## MgSc₃Au₂ [Pmc2₁], tin incorporated on the magnesium sublattice, 1 in 4
DFT-HSE06 results
near-Fermi-level density of states (DOS, window half-width ≈ 0.4 eV): 0.427 states/eV per atom

## Zr₄TiC₄N [Imm2]
DFT-r2SCAN results
near-Fermi-level density of states (DOS, window half-width ≈ 0.4 eV): 0.166 states/eV per atom
Ti₅C₄N–Zr₅C₄N mixing energy (Immm endmembers as reference): 39.11 meV per atom

## Sr₂CuO₃ [Immm], selenium incorporated on the oxygen sublattice (next to 2 Cu), 1 in 15
DFT-HSE06 results
near-Fermi-level density of states (DOS, window half-width ≈ 0.4 eV): 0.110 states/eV per atom

## AlB2-type CrB2 [P6/mmm], P substituting for B, 6.25% P
BEEF-vdW results
near-Fermi-level density of states (DOS, window half-width ≈ 0.4 eV): 0.605 states/eV per atom
spin polarization around the Fermi energy: 44.04 %
M_tot per cell: 14.77 μB
maximum atom-resolved spin moment: 1.861 μB

## Mo₃Co [Pm3̄n], ruthenium incorporated on the cobalt sublattice, 1 in 8
DFT-PBEsol results
near-Fermi-level density of states (DOS, window half-width ≈ 0.4 eV): 1.116 states/eV per atom
spin polarization around the Fermi energy: -13.23 %
M_tot per cell: 9.046 μB
maximum atom-resolved spin moment: 1.012 μB

## Fe3Ge [Pm-3m]
DFT-PBEsol results
near-Fermi-level density of states (DOS, window half-width ≈ 0.4 eV): 0.933 states/eV per atom
spin polarization around the Fermi energy: -51.93 %
Hill shear modulus: 74.28 GPa
Young's modulus (Voigt–Reuss–Hill average): 199.4 GPa
elastic constant C11: 260.1 GPa
elastic constant C12: 186.4 GPa

## Ba2MgAu4Ge3 [C222], In substituting for Ge (5-fold site), 1 in 9
DFT-r2SCAN results
near-Fermi-level density of states (DOS, window half-width ≈ 0.4 eV): 0.423 states/eV per atom

## Heusler TiPd2Al [Fm-3m], Hf substituting for Ti, 1 in 8
r2SCAN+D3(BJ)-ATM+SOC results
near-Fermi-level density of states (DOS, window half-width ≈ 0.4 eV): 0.668 states/eV per atom

## CuHf2Bi3 [P-4m2]
SG4 results
near-Fermi-level density of states (DOS, window half-width ≈ 0.4 eV): 0.582 states/eV per atom

## ScCu₉In₂ [C2/m], neutral indium vacancy, 36-atom cell
optB88-vdW results
near-Fermi-level density of states (DOS, window half-width ≈ 0.4 eV): 0.458 states/eV per atom

## alpha-Ta₂C [P3̄m1], rhenium incorporated on the tantalum sublattice, 1 in 18
AM05 results
near-Fermi-level density of states (DOS, window half-width ≈ 0.4 eV): 0.316 states/eV per atom

## Fe₄RhPt [F4̄3m], neutral iron-on-platinum antisite defect, 24-atom cell
HISS results
remark: doubtful: the cells may be in different spin or electronic states, so their differences needn't come from the stated change
near-Fermi-level density of states (DOS, window half-width ≈ 0.4 eV): 0.352 states/eV per atom
spin polarization around the Fermi energy: -40.75 %
M_tot per cell: 55.86 μB

## ordered Ta₁.₆Nb₀.₄C [P1̄]
DFT-PBEsol results
near-Fermi-level density of states (DOS, window half-width ≈ 0.4 eV): 0.324 states/eV per atom

## La₃HfBi₅ [P6₃/mcm], strontium incorporated on the lanthanum sublattice, 1 in 12
DFT-r2SCAN results
near-Fermi-level density of states (DOS, window half-width ≈ 0.4 eV): 0.320 states/eV per atom

## AgIn2 [Fm-3m], neutral N interstitial, 24-atom cell
HISS results
near-Fermi-level density of states (DOS, window half-width ≈ 0.4 eV): 0.316 states/eV per atom

## Ti4WCo3 [P4/mmm]
TM results
near-Fermi-level density of states (DOS, window half-width ≈ 0.4 eV): 1.017 states/eV per atom

## BaLaO [P4/nmm], gadolinium incorporated on the lanthanum sublattice, 1 in 8
HISS results
remark: doubtful: the cell isn't fully relaxed
near-Fermi-level density of states (DOS, window half-width ≈ 0.4 eV): 0.645 states/eV per atom
spin polarization around the Fermi energy: 7.72 %
M_tot per cell: 7.386 μB
maximum atom-resolved spin moment: 6.970 μB

## TiRh₂ [Pnma]
DFT-HSE06 results
near-Fermi-level density of states (DOS, window half-width ≈ 0.4 eV): 0.409 states/eV per atom

## Zr₂PbC MAX phase, neutral zirconium-on-lead antisite defect, 32-atom cell
BEEF-vdW results
near-Fermi-level density of states (DOS, window half-width ≈ 0.4 eV): 0.518 states/eV per atom

## InSb-IV [Cmcm]
HISS results
near-Fermi-level density of states (DOS, window half-width ≈ 0.4 eV): 0.255 states/eV per atom

## Ti₂Nb₅Mo [I4/mmm]
DFT-HSE06 results
near-Fermi-level density of states (DOS, window half-width ≈ 0.4 eV): 1.113 states/eV per atom

## PtInF₆ [P1̄]
HSEsol results
remark: doubtful: the average over energy may be far from the value at the Fermi level itself, and can even change the other way
near-Fermi-level density of states (DOS, window half-width ≈ 0.4 eV): 0.318 states/eV per atom

## SrAu3Sn3 [Pmmn], neutral Au vacancy (6-fold site), 28-atom cell
DFT-r2SCAN results
near-Fermi-level density of states (DOS, window half-width ≈ 0.4 eV): 0.327 states/eV per atom

## gamma2-Mn₅Al₈
r2SCAN+rVV10 results
near-Fermi-level density of states (DOS, window half-width ≈ 0.4 eV): 0.476 states/eV per atom
spin polarization around the Fermi energy: -23.82 %
maximum atom-resolved spin moment: 3.364 μB